DFT results

Within r²SCAN+U, cubic ScFeCa3Si3O12 (space group Ia-3) is found to have an enthalpy of formation of -3.3 eV per atom. The (11-22) surface of Hf5NiSn3 (space group P63/mcm) (slab: large) was studied in RPBE, where its sulfur adsorption energy calculated with the RPBE functional equals -3.103 eV. trigonal Ga2Mo2C (space group P-3m1) was studied in r2SCAN meta-GGA, where its average volume per atom equals 14 A^3/atom. Within r2SCAN meta-GGA, trigonal ZnNi2Ge2 (space group P-3m1) is found to have a ρ(300 K) for 8 nm × 8 nm wire from r2SCAN of 21.7 μΩ·cm.